Crystal; Symmetry; Case; Theory; Result
ilmenite-type GeO3Zn; -; [1-100], [0001] shear strain component = +3%; rigid-ion Morse (force field); "energy relative to the unstrained structure 1.529 meV atom⁻¹; shear stress 1.658 GPa"
Ba4Hf3O10; I4/mmm; -3% strain along [001], no Poisson relaxation; PBEsol; "energy relative to the unstrained structure 12.92 meV atom⁻¹; σ (uniaxial, tension positive) -9.243 GPa"
W3Pb; Pm-3n; +1% biaxial strain in the (111) plane; PET-OMat-S (machine-learned potential); "energy relative to the unstrained structure 2.246 meV atom⁻¹; average in-plane stress (tensile positive) 2.053 GPa"
As4BGa4P; Imm2; -1% equibiaxial strain in (100); GFN1-xTB (tight binding); "energy relative to the unstrained structure 1.847 meV atom⁻¹; average in-plane stress (tensile positive) -1.413 GPa"